DFT results

formula  space group  system  theory  remark  result
monoclinic Fe2K4O5  P21/c, #14  -  r2SCAN+U  without LO-TO splitting  top zone-centre optical mode 708 cm⁻¹
orthorhombic B4La5N9  Pbcm, #57  temperature: 300 K  r²SCAN  -  cubic-to-harmonic force ratio in percent at classical thermal displacements 13; percent of heat-carrying phonon scattering due to four-phonon processes 11; wave-like tunneling share of κL in percent 20
BaSi7P10  P1  holes  HSE06 with spin–orbit coupling  -  absolute Seebeck coefficient S(T = 300 K) at doping level N = 1e+18 cm⁻³ 588 μV/K; absolute Seebeck coefficient S(T = 300 K) at doping level N = 1e+19 cm⁻³ 391 μV/K; absolute Seebeck coefficient S(T = 300 K) at doping level N = 1e+20 cm⁻³ 202 μV/K; absolute Seebeck coefficient S(T = 300 K) at doping level N = 1e+21 cm⁻³ 47 μV/K
orthorhombic NbPt2Sn2Y  Pmn21, #31  -  r²SCAN  -  NLO coefficient d_powder 31.2 pm/V; largest second-harmonic generation d coefficient for all-parallel polarisations 52.3 pm/V; Miller δ 0.006 pm/V
tetragonal HgMgSe2  I-42d, #122  -  r2SCAN+rVV10  without LO-TO splitting  top zone-centre optical mode 295 cm⁻¹
tetragonal CrGaO6Pd  P42nm, #102  -  r²SCAN  -  298 K rms displacement ⟨u_c²⟩^(1/2) of palladium atoms 0.045 Å; Pd RMS displacement ⊥ c at 298 K 0.049 Å; 298 K rms displacement ⟨u_c²⟩^(1/2) of gallium atoms 0.054 Å; Ga RMS displacement ⊥ c at 298 K 0.066 Å; 298 K rms displacement ⟨u_c²⟩^(1/2) of chromium atoms 0.051 Å; Cr RMS displacement ⊥ c at 298 K 0.062 Å
monoclinic Cl2O5Sb4  P21/c, #14  CB electrons  r2SCAN with spin–orbit coupling  -  absolute Seebeck coefficient S(T = 600 K) at doping level N = 1e+18 cm⁻³ -636 μV/K; absolute Seebeck coefficient S(T = 600 K) at doping level N = 1e+19 cm⁻³ -438 μV/K; absolute Seebeck coefficient S(T = 600 K) at doping level N = 1e+20 cm⁻³ -250 μV/K; absolute Seebeck coefficient S(T = 600 K) at doping level N = 1e+21 cm⁻³ -104 μV/K
Ag2WSe4  I-42m  -  r2SCAN and r2SCAN+rVV10  -  refractive index n⊥ for polarisation normal to c 2.684; refractive index for polarisation parallel to the c-axis 2.524